Computed values

- amorphous InGaZnO4 (cooled at 270 K/ps), O atom (bonded to 1 In and 2 Ga; to 1 In, 2 Ga and 1 Zn without the defect; 3.42 Å from the defect) at an O vacancy holding one H (charge +1; as H on metal; the missing O was bonded to 1 In, 1 Ga and 2 Zn; nearest metals Ga at 1.9 Å, In at 2.2 Å, Zn at 2.3 Å, Zn at 2.5 Å and Zn at 3.6 Å): HSE06 on r2SCAN geometries (remark: such values missed their lab check; a learned potential made the glass; includes a lasting rearrangement of the glass) ¹⁷O quadrupole coupling C_Q (eQV_zz/h) 5.05 MHz